According to r2SCAN, the (110) face of CsOH·2H2O in Pca21 (top layer 2 H (out of OH2), then O2H2 (out of O2H4), half a layer of H, 2 H (out of O2H4), O (out of OH2) and OH) has an energy of occupied surface states above the valence band maximum of 0.38 eV, an onset of empty surface states below the bulk CB edge of 0.26 eV and a mean in-plane tensile surface stress of 0.3 N/m.